DFT results

At the r2SCAN+rVV10 level, a free-standing (011) film of 8 cation layers cut from polar orthorhombic (Pca21) HfO2 (polar axis c, with 3 HF taken up on each face per 37 Å² cell) (remark: not checked against measurements) shows an effective coordination number CN_eff for cation plane 1, starting from the surface with positive polarization charge of 6.3, an effective coordination number CN_eff for cation plane 2, starting from the surface with positive polarization charge of 6.8, an effective coordination number CN_eff for cation plane 3, starting from the surface with positive polarization charge of 6.6, an effective coordination number CN_eff for cation plane 4, starting from the surface with positive polarization charge of 6.5, an effective coordination number CN_eff for cation plane 5, starting from the surface with positive polarization charge of 6.5 and an effective coordination number CN_eff for cation plane 6, starting from the surface with positive polarization charge of 6.6.
At the TASK level, near-interfacial O_i defect in an a-SiO2/a-InGaZnO4 stack (2.9 Å into the amorphous InGaZnO4 from interface 2, bonded to 2 O + 1 Zn at charge +2, bonded to 1 In + 1 Si + 2 Zn at charge -2) (remark: one site in one model; shallow levels aren't counted; includes a wider rearrangement of the stack; its depth differs with its charge) shows a stable charge state at the a-InGaZnO4 VBM of 1 e and a stable charge state at the CBM of amorphous InGaZnO4 of -2 e.
According to r2SCAN + a Boltzmann size-effect model, Ni2Si (dinickel silicide) in Pnma (single-crystalline, (001) top surface, I ∥ [010], specularity parameter p = 0 at all surfaces) (remark: not checked against measurements; its bulk resistivity comes from a calculation that missed its lab check) has a thin-film resistivity at 295 K and 5 nm thickness of 25.0 micro-ohm cm, a thin-film resistivity at 295 K and 10 nm thickness of 20.9 micro-ohm cm and a thin-film resistivity at 295 K and 20 nm thickness of 18.7 micro-ohm cm.
According to r2SCAN+rVV10, the reaction H2 → H* + H* on bare Ir(111) (1.02 nm² cell) (remark: not checked against measurements) has a ΔE, separated reactants → adsorbed products of -0.95 eV.
According to r2SCAN on HSE06 geometries, a sodium-on-gallium substitution (Na_Ga) in α-gallium mononitride (charge +1, spin 3/2, about C3v symmetry, nucleus: Ga with 4 N at 1.92 to 1.96 Å, 1.96 Å from the atom with the most spin, mean of 3 alike) (remark: the isotropic part lacks core polarization; in a test radical the isotropic part was over 25% off the all-electron value) has a gallium-69 contact hyperfine constant of -31.9 MHz and an axial hyperfine coupling constant b of ⁶⁹Ga (with A∥ = a + 2b) of 0.80 MHz.
According to PBEsol ΔSCF on r2SCAN+rVV10 geometries, a C atom (bonded to 3 H and C; one of 4 alike) of intact adsorbed Hf(OEt)4 on hydroxyl-terminated α-Al2O3(0001) at a bridging OH coverage of 15.3 nm⁻² (at a coverage of 0.73/nm²) (remark: its lab check passed, but had no case like this) has an E_B(C 1s) (adsorbate-free surface E_vac = 0, calibrated to one experimental line) of 289.53 eV.
At the r2SCAN + one-dimensional multiphonon theory with HSE06 coupling level, a substitutional magnesium dopant (Mg_Si) in elemental silicon-I (μ_tot(q = +1) = 3 μB, μ_tot(q = 0) = 2 μB) (remark: the spin is unsure; one charge would lose its carrier to a band; such values missed their lab check badly, and real capture can be far faster) shows a direct MPE hole capture cross section at 300 K (initial charge 0) of 2e-15 cm².
According to transition-state theory on RPBE with r2SCAN+rVV10's prefactor, a single Ir atom adsorbed on the Cu(100) surface at a biaxial tensile strain of 3% (remark: not checked against measurements; the prefactor is assumed, and may be tenfold off) has an adatom-surface atom exchange rate per path at 25 °C of 7.4e+06 s⁻¹, an adatom-surface atom exchange rate per path at 100 °C of 9.9e+07 s⁻¹, an adatom-surface atom exchange rate per path at 250 °C of 1.9e+09 s⁻¹ and an adatom-surface atom exchange rate per path at 400 °C of 9.8e+09 s⁻¹.
According to HSE06 on r2SCAN geometries, an O atom (bonded to 2 Ga and 1 Zn; 2.66 Å from the defect) at an O vacancy holding one H (charge -1; as H on metal; the missing O was bonded to 1 In, 1 Ga and 1 Zn; nearest metals Ga at 2.0 Å, In at 2.1 Å, Zn at 2.4 Å, In at 3.2 Å and Zn at 3.5 Å) in amorphous phase of In-Ga-Zn-O with 1:1:4 cation stoichiometry (remark: such values missed their lab check; a learned potential made the glass; it may ionize in a larger cell; metals trap two of the electrons, and in HSE06 such forms are almost never as stable as charge +1) has a C_Q (e²qQ/h) of ¹⁷O of -3.86 MHz.
At the ωB97X-D3(BJ) level, an intermediate in the gas-phase ligand-exchange reaction BBr3 + BH3 → BHBr2 + BH2Br (singlet state, old and new bonds both present) shows a distance between the B and Br atoms that become bonded in the reaction of 2.07 Å and a Mayer bond index of the B-Br bond that the reaction creates of 0.80.
According to PBE0-D3(BJ)//ωB97X-D3(BJ), the gas-phase dissociation SnMe3(OAc) → SnMe3 + OAc (remark: not checked against measurements) has a BDE at 0 K of 3.93 eV.
At the HSE06 on r2SCAN geometries level, a Zn atom (neighbours O at 1.90, 1.99, 1.99 and 2.00 Å; nearest metal Ga at 3.15 Å; 2.29 Å from the defect) at interstitial H (charge +1; as a hydroxyl; nearest metals Zn at 2.3 Å, Zn at 2.3 Å, Zn at 2.6 Å, Zn at 2.6 Å and In at 2.8 Å) in amorphous form of InGaZnO4 (remark: such values missed their lab check; a learned potential made the glass) shows a nuclear quadrupole coupling constant C_Q of ⁶⁷Zn of 28.0 MHz and a quadrupole asymmetry parameter η of 0.75.
According to RPBE on r2SCAN+rVV10 geometries, Cr adatom on freestanding perfect graphene, biaxially stretched by 6% (remark: the same calculation in r2SCAN+rVV10 missed its lab check) has a binding energy at the most stable site, relative to the free atom (positive = bound) of 0.31 eV and a saddle-point energy for permeation relative to the free atom of 3.29 eV.
According to r2SCAN-D4 on a saddle from the learned potential OrbMol-v2, TiI4 + SiCl2 → Ti(SiCl2I)I3 (insertion, gas phase) (remark: not checked against measurements; DFT didn't confirm this saddle) has a TS electronic energy relative to the isolated reactants (singlet surface, step 1 of 2) of -29.5 kJ/mol and a TS electronic energy relative to the isolated reactants (singlet surface, step 2 of 2) of -84.8 kJ/mol.
According to DFT-r2SCAN, Ca on C's site in C in Fd-3m (charge -2) has a calcium–carbon distance for the 4 closest carbon neighbors of 1.97 Å and a force constant k of the Ca–C stretch (4 nearest C atoms) of 25.2 eV/Å².
At the HSE06 ΔSCF level, a Si atom (bonded to 4 C at 1.78 to 1.89 Å; 2.6 Å from the defect's centre; 3.6 Å into the 4H-SiC from the interface at the C face (000-1) of 4H-SiC) at interstitial C (charge 0; spin moment 2 μB; 6.1 Å into the 4H-SiC from the interface at the C face (000-1) of 4H-SiC) in a stack of SiO2 on the polar faces of 4H-SiC (remark: atoms' shifts narrowly missed their lab check; one small model of the interface; the mean of any spin-split line; the frozen core made Si's shifts 12% too large in test molecules) shows a Si 2p core-level shift relative to the same atom in the defect-free structure of -0.45 eV.
At the transition-state theory on optB88-vdW//r2SCAN+rVV10 (no better than guessing on published processes) level, the initial uptake of bis(tert-butylimido)bis(dimethylamido)molybdenum after the inhibitor trimethoxy(propyl)silane (100 Pa; a layer with a one-molecule gap in each cell wherever it stays) on adsorbate-free TiN(100) paired with non-crystalline SiO2 bearing 4.1 OH per square nanometre (10 Pa precursor partial pressure) (remark: r2SCAN+rVV10 missed its lab check on sticking probabilities; first steps on ideal surfaces, not a film's selectivity; one patch of a glass that a learned potential made; the limits are for a further step that takes 1 s or no time; the slab has a lower form; this approach missed its lab check on selectivity; uptake on SiO2 may be too high; uptake on TiN(100) may be too high) shows a lower limit of log10 of the uptake rate on TiN(100) over that on SiO2 at 150 °C of -18.6 and an upper limit of log10 of the uptake rate on TiN(100) over that on SiO2 at 150 °C of -9.5.
At the transition-state theory on r2SCAN+rVV10 level, the reaction [C3H8Si]H* + RuO4 → [C3H8Si]ORuO2(OH)* at a full inhibitor layer of (dimethylamino)trimethylsilane (bound by SiMe3(NMe2) + H* → SiC3H9* + C2H7N; 2.8 per nm²), less one molecule per cell, on a-SiO2 with a surface OH coverage of 4.1 per nm² (1.45 nm² surface unit cell, gas-phase pressure of 10 Pa) (remark: not checked against measurements; one patch of a glass that a learned potential made; the slab has a lower form; with estimated vibrations) shows a log10 of the net rate per site in s⁻¹ at 150 °C, ignoring competing reactions of -9.5, a log10 of the net rate per site in s⁻¹ at 250 °C, ignoring competing reactions of -7.7 and a log10 of the net rate per site in s⁻¹ at 350 °C, ignoring competing reactions of -6.7.
According to detailed balance with unit sticking on optB88-vdW//rev-vdW-DF2, PtF5 adsorbed on Si-terminated PtSi(011) (axes b < a < c) (remark: the same calculation in rev-vdW-DF2 missed its lab check on binding energies; some starts fell apart, so it may be short-lived) has a log₁₀ of the desorption rate coefficient in s⁻¹ at 200 °C of -51.6, a log₁₀ of the desorption rate coefficient in s⁻¹ at 300 °C of -39.7 and a log₁₀ of the desorption rate coefficient in s⁻¹ at 400 °C of -31.3.
According to rev-vdW-DF2, SiH2Br2 adsorbed on Si-terminated Mo3Si(110) (remark: some starts fell apart, so it may be short-lived) has a shortest Si–Mo bond length between adsorbate and surface of 2.58 Å, a minimum Si(ads)-Si(surf) bond distance of 2.71 Å, a shortest H–Mo bond length between adsorbate and surface of 1.83 Å, a d(Br–Si) in the adsorbate of 2.29 Å and a d(Si–H) in the adsorbate of 1.70 Å.
At the B2GP-PLYP-D3(BJ)//ωB97X-D3(BJ) level, the gas-phase dissociative ionization e⁻ + SiCl3(OMe) → SiCl3⁺ + OCH3 + 2 e⁻ (remark: not checked against measurements) shows a thermochemical threshold at 0 K of 12.85 eV.
At the RPBE at r2SCAN's lattice level, a defect pair of a nitrogen-on-carbon substitution and a silicon monovacancy (N_C–V_Si) in 4H-carborundum (4H, q = -2, point group C1 (approximately Cs)) shows an average distance between the defect N atom and 3 neighboring Si atoms of 1.772 Å.
At the ωB97M-V with measured sublimation enthalpies level, the reaction Ru(acac)3(g) + 3/4 AlH3(N(CH3)3)(g) → Ru(s) + 3/4 AlH3(g) + Hacac(g) + 19/4 C2H4(g) + 2 CO2(g) + 3/4 HCN(g) (Hacac: acetylacetone (enol), acac: acetylacetonate) (remark: this method missed its lab check) shows an enthalpy change of the reaction at 298 K of 3.81 eV.
At the transition-state theory on HSE06-D3(BJ)//r2SCAN+rVV10 level, tricarbonyl(trimethylenemethane)ruthenium adsorbed on a full inhibitor layer of butylphosphonic acid (bound by BuPO3H2 + OH* → PC4H10O3* + H2O; 3.4 per nm²) on a-TiO2 with a surface OH coverage of 4.1 per nm² (1.46 nm² supercell) (remark: not checked against measurements; one patch of a glass that a learned potential made; with estimated vibrations) shows an activation energy of non-dissociative desorption at 250 °C (Arrhenius) of 0.64 eV, a decadic logarithm of the molecular desorption rate constant in s⁻¹ at 150 °C of 9.9, a decadic logarithm of the molecular desorption rate constant in s⁻¹ at 250 °C of 11.4 and a decadic logarithm of the molecular desorption rate constant in s⁻¹ at 350 °C of 12.3.
At the LAK on r2SCAN geometries level, an H atom (neighbours Ga at 1.74 Å (which has 4 O), In at 2.25 Å (5 O), In at 2.36 Å (5 O); nearest O at 2.56 and 2.66 Å) at an O vacancy holding one H (charge +1; as H on metal; the missing O was bonded to 3 In and 1 Ga; nearest metals Ga at 1.8 Å, In at 2.2 Å, In at 2.3 Å, In at 2.3 Å and In at 3.4 Å) in amorphous phase of In-Ga-Zn-O with 5:1:3 cation stoichiometry (remark: such values missed their lab check, which had only other elements; a learned potential made the glass) shows a ²H NMR quadrupolar coupling parameter C_Q of 0.045 MHz and a quadrupole asymmetry parameter η of 0.16.
At the r2SCAN+rVV10//rev-vdW-DF2 level, CH3NCH2 adsorbed on the Mo(110) surface (remark: the same calculation in rev-vdW-DF2 missed its lab check on binding energies) shows a ΔG of adsorption at 200 °C and a pressure of 10 Pa, harmonic adsorbate model of -1.61 eV, a ΔG of adsorption at 300 °C and a pressure of 10 Pa, harmonic adsorbate model of -1.34 eV and a ΔG of adsorption at 400 °C and a pressure of 10 Pa, harmonic adsorbate model of -1.07 eV.
At the r2SCAN+rVV10 level, wurtzite Al0.75Sc0.25N alloyed with Si at 8.33% of the metal sites and C at 8.33% of the non-metal sites (cell and ions relaxed to zero stress, single Al32Sc12Si4C4N44 SQS cell) (remark: not checked against measurements) shows an a of 3.224 Å and a lattice constant c of 4.978 Å.
According to optB88-vdW//rev-vdW-DF2, dissociation of adsorbed Al(CH3)ClI into Al(CH3)Cl* and I* on Al-terminated Al3Ti(110) (remark: this method puts whole depositions too far uphill) has a ΔE_rxn (species adsorbed separately) of 0.06 eV.
At the HISS level, V_O near the orthorhombic Hf0.5Zr0.5O2(100)/amorphous SiO2 interface (interface 1, 1.8 Å deep in orthorhombic Hf0.5Zr0.5O2, 2 bonds to Hf and 1 to Zr) (remark: one site in one model; the defect moves or rebonds away from this site; the same calculation in HSE06 missed its lab check) shows a CTL (+2/0) relative to the o-Hf0.5Zr0.5O2 VBM of 5.69 eV.
According to PBE0-D3(BJ)//ωB97X-D3(BJ), the gas-phase reaction e + P(SH) → SH⁺ + P + 2e (remark: not checked against measurements; a ground state's spin is unsure) has a thermochemical threshold at 0 K of 13.22 eV.
According to r2SCAN+rVV10, NH/RuAl(110), clean surface (coverage 1.00 × 10¹⁴ cm⁻², molecular state) has a shortest bond from adsorbate N to surface Ru of 2.02 Å, a shortest bond from adsorbate N to surface Al of 1.87 Å and a largest change in d(N–H) from the free to the adsorbed molecule of -0.024 Å.
According to ωB97M-V/SMD//B3LYP-D4, Ge–H cleavage of Ge(GeH3)(OH)2-H by HF2⁻ (germanium cluster model, aqueous) (3 additional explicit water molecules, 1 M etchant, associative mechanism) (remark: this method missed its lab check) has a ΔG(separated reactants → reactant complex) at 25 °C of 20.5 kJ/mol, a ΔG of TS1 for Ge-F bond formation at 25 °C with respect to the separate reactants of 50.0 kJ/mol, a G_rel of the intermediate (adduct, 25 °C, separated reactants as reference) of 40.9 kJ/mol, a G_rel of the second TS (Ge–H bond rupture with H transfer, 25 °C, zero at the isolated reactants) of 113.6 kJ/mol and a free energy of the product complex with respect to the isolated reactants at 25 °C of -6.8 kJ/mol.